First-principles data

hybrid DFT (HSE06) gives BaAg₃In₄ (P4/mmm) (remark: doubtful: it includes the strain energy of another functional's geometry) an E_f of -0.23 eV/atom. DFT (LDA) predicts that SrPb₂Te₃ (P3̄m1) (remark: doubtful: it includes the strain energy of another functional's geometry) has an E_f of -0.79 eV/atom. BEEF-vdW gives the (100) face of Ca₂Pt₂In (C2/c) (4.8 Å film) (remark: doubtful: it includes the strain energy of another functional's geometry) a specific surface energy of 0.86 J/m^2. SOGGA predicts that a neutral Zn-on-V antisite in V2Ir3Zn (P4/mmm) (24-atom cell, from the pure elements) (remark: doubtful: it includes the strain energy of another functional's geometry) has a formation energy E_f of 0.75 eV. DFT (r2SCAN) predicts that a neutral Mg vacancy (site 1 of 3) in Mg₃CdZn₂Se₆ (Cm) (36-atom cell, from the pure elements) has a formation energy E_f of 5.46 eV. DFT (PBEsol) predicts that a neutral Sr vacancy in SrNbO₃ (R3̄c) (40-atom cell) (remark: doubtful) has a density of states N(E) averaged over approximately EF ± 0.4 eV of 0.235 states/eV per atom. DFT (r2SCAN) predicts that a neutral In vacancy (site 2 of 3) in ordered In₀.₅Al₀.₅N (Cm) (32-atom cell) has an average outward relaxation of the first-neighbor shell around the defect of 0.129 Å and a maximum atomic displacement in the host lattice of 0.172 Å. TASK predicts that the (001) face of ScAsSe (Pnma) (18.1 Å film) has an ionization potential (IP) of 4.73 eV. BEEF-vdW predicts that Sc substituting for Hf (10-fold site) in Hf₃Te₂ (I4/mmm) (1 in 15) has a substitution energy E_sub of 0.17 eV. DFT (LDA) gives Hf substituting for Zr in Y₄ZrSi₃ (P3̄1m) (1 in 4) (remark: doubtful: it includes the strain energy of another functional's geometry) a substitution energy E_sub of 0.16 eV. DFT (LDA) predicts that Zr₂N₂O (I4/mmm) (remark: doubtful) has a CBM effective mass of 0.31 m_e. hybrid DFT (HSE06) gives a neutral H interstitial in Ta₄FeCo (I422) (24-atom cell, from the pure elements) (remark: doubtful: it includes the strain energy of another functional's geometry) a formation energy E_f of -0.37 eV. PET-OMat-S (machine-learned potential) gives CaPtSn (P6̄2m) an E_f of -0.90 eV/atom. PET-OMat-S (machine-learned potential) predicts that LaLuNi2Sn (Cmmm) has an incompressibility of 79 GPa. DFT (PBEsol) predicts that Ga substituting for Ge in Ca2GeO4 (Fddd) (1 in 6) has a total magnetic moment per cell of 0.999 Bohr magnetons and a largest atomic spin magnetic moment of 0.141 Bohr magnetons. DFT (r2SCAN) predicts that Ag₃Sb (P6₃/mmc) has a calculated energy gap of 0.00 eV. Experiment gives Ag3Sb (phase not stated) a band gap of 0 eV (metallic, no gap).